- monoclinic Y4CPS2 (space group P2/m, No. 10): r2SCAN meta-GGA interband contribution to ε2 at 0.5 eV 0.74, interband contribution to ε2 at 0.75 eV 1.1, interband contribution to ε2 at 1 eV 1.3, interband contribution to ε2 at 1.25 eV 0.59, interband contribution to ε2 at 1.5 eV 0.47, interband contribution to ε2 at 2 eV 4.6
- orthorhombic Ca7Rh2Au2 (space group Imm2, No. 44): r2SCAN meta-GGA interband contribution to ε2 at 0.5 eV 64, interband contribution to ε2 at 0.75 eV 41, interband contribution to ε2 at 1 eV 31, interband contribution to ε2 at 1.25 eV 24, interband contribution to ε2 at 1.5 eV 22, interband contribution to ε2 at 2 eV 14